| Compound | Space group | System | Theory | Result |
|---|---|---|---|---|
| MgAgInTe3 | Cm | on the lattice of MgAgGaTe3 | HSE06 | mean nearest-neighbour (NN) spacing 2.726 Å; mean distance d$_{avg}$ of the 4 nearest atoms from the In site 2.768 Å |
| cinnabar (HgS) | - | uniaxial [0001] strain of +1.5%, laterally clamped | r²SCAN+D3(BJ) | mean nearest-neighbour (NN) spacing 2.386 Å; minimum first-shell distance around Hg 2.386 Å; first-shell Hg bond distance (max.) 2.386 Å |
| rhombohedral GeSc$_2$STe$_3$ | R3m | (0001) in-plane biaxial strain of +1%, no out-of-plane cell relaxation | r²SCAN+rVV10 | mean nearest-neighbour (NN) spacing 2.773 Å; minimum first-shell distance around Sc 2.738 Å; first-shell Sc bond distance (max.) 2.854 Å |
| rock-salt ZnO | Fm-3m | +1.5% biaxial strain in the (110) plane, other dimensions held | r2SCAN | mean nearest-neighbour (NN) spacing 2.155 Å; minimum first-shell distance around O 2.155 Å; first-shell O bond distance (max.) 2.171 Å |
| orthorhombic ordered Sn$_{0.125}$Ge$_{0.625}$Si$_{0.25}$ | Cmm2 | (001) in-plane biaxial strain of +4.5%, no out-of-plane cell relaxation | r2SCAN | mean nearest-neighbour (NN) spacing 2.532 Å; minimum first-shell distance around Ge 2.506 Å; first-shell Ge bond distance (max.) 2.651 Å |
| orthorhombic PbSiO$_4$ | C222$_1$ | lattice fixed to that of SnSiO$_4$ | r2SCAN | mean nearest-neighbour (NN) spacing 1.704 Å; mean distance d$_{avg}$ of the 4 nearest atoms from the Pb site 2.059 Å |
| tetragonal Er$_2$ScInO | P4/mmm | - | PBEsol | mean nearest-neighbour (NN) spacing 2.476 Å |
| trigonal CsCdBiCl$_6$ | P312 | lattice fixed to that of TlCdBiCl$_6$ | r2SCAN | mean nearest-neighbour (NN) spacing 2.710 Å; mean distance d$_{avg}$ of the 6 nearest atoms from the Cs site 3.330 Å |
| tetragonal ordered K$_2$Te$_{0.5}$Se$_{0.5}$ | P4/mmm | lattice fixed to that of Rb$_4$TeSe | HSE06 | mean nearest-neighbour (NN) spacing 3.568 Å; mean distance d$_{avg}$ of the 10 nearest atoms from the K site 3.934 Å |
| cubic PbO | P2$_1$3 | lattice fixed to that of SnO | r2SCAN | mean nearest-neighbour (NN) spacing 2.260 Å; mean distance d$_{avg}$ of the 3 nearest atoms from the Pb site 2.260 Å |
| NbTaV | Imma | +3% shear strain between [100] and [001] | r2SCAN | mean nearest-neighbour (NN) spacing 2.711 Å; minimum first-shell distance around Nb 2.992 Å; first-shell Nb bond distance (max.) 3.263 Å |
| orthorhombic LuSi | Cmcm | lattice fixed to that of HfSi | r2SCAN | mean nearest-neighbour (NN) spacing 2.550 Å; mean distance d$_{avg}$ of the 7 nearest atoms from the Lu site 2.750 Å |
| monoclinic ZnAsS$_3$ | C2/m | lattice fixed to that of ZnPS$_3$ | r²SCAN+D3(BJ) | mean nearest-neighbour (NN) spacing 2.219 Å; mean distance d$_{avg}$ of the 4 nearest atoms from the As site 2.206 Å |
| KNaAu2Te2 | P-3m1 | on the lattice of KNaAg2Te2 | r2SCAN | mean nearest-neighbour (NN) spacing 3.000 Å; mean distance d$_{avg}$ of the 3 nearest atoms from the Au site 2.761 Å |
| CaMo2O4 | I41/amd | +3.6% uniaxial strain along [100], other dimensions held | HSE06 | mean nearest-neighbour (NN) spacing 2.144 Å; minimum first-shell distance around Mo 2.117 Å; first-shell Mo bond distance (max.) 2.178 Å |
| tetragonal RbLiMgS$_2$ | I$\bar{4}$m2 | lattice fixed to that of KLiMgS$_2$ | PBEsol | mean nearest-neighbour (NN) spacing 2.640 Å; mean distance d$_{avg}$ of the 20 nearest atoms from the Rb site 3.753 Å |
| rhombohedral ordered In$_{0.5}$Ga$_{0.5}$Se | R3m | lattice fixed to that of InAlSe$_2$ | PBEsol | mean nearest-neighbour (NN) spacing 2.730 Å; mean distance d$_{avg}$ of the 6 nearest atoms from the Ga site 2.608 Å |
| orthorhombic Pt$_2$CuLi | Pmmm | lattice fixed to that of Pt$_2$CuZn | r2SCAN | mean nearest-neighbour (NN) spacing 2.643 Å; mean distance d$_{avg}$ of the 12 nearest atoms from the Li site 2.699 Å |
| cubic ZnPtAs | F$\bar{4}$3m | lattice fixed to that of MgPtAs | r2SCAN | mean nearest-neighbour (NN) spacing 2.624 Å; mean distance d$_{avg}$ of the 4 nearest atoms from the Zn site 2.624 Å |
| trigonal SnHf$_3$CGe$_3$ | P3m1 | lattice fixed to that of SnPb$_3$CGe$_3$ | r2SCAN | mean nearest-neighbour (NN) spacing 2.517 Å; mean distance between the Hf site and its first-shell neighbors 2.614 Å |
| orthorhombic Ti$_3$Ta | Cmcm | lattice fixed to that of Ti$_3$V | PBEsol | mean nearest-neighbour (NN) spacing 2.694 Å; mean distance d$_{avg}$ of the 10 nearest atoms from the Ta site 2.742 Å |
| cubic Pt$_3$Pb | Pm$\bar{3}$m | lattice fixed to that of Pt$_3$Al | r2SCAN | mean nearest-neighbour (NN) spacing 2.750 Å; mean distance d$_{avg}$ of the 12 nearest atoms from the Pb site 2.750 Å |
| orthorhombic TiNbRu$_3$Ga | Amm2 | uniaxial [001] strain of +3%, laterally clamped | r2SCAN | mean nearest-neighbour (NN) spacing 2.657 Å; minimum first-shell distance around Nb 2.662 Å; first-shell Nb bond distance (max.) 3.195 Å |
| orthorhombic HgF$_2$ | Pnma | uniaxial [100] strain of +3%, laterally clamped | HSE06 | mean nearest-neighbour (NN) spacing 2.283 Å; minimum first-shell distance around F 2.260 Å; first-shell F bond distance (max.) 2.510 Å |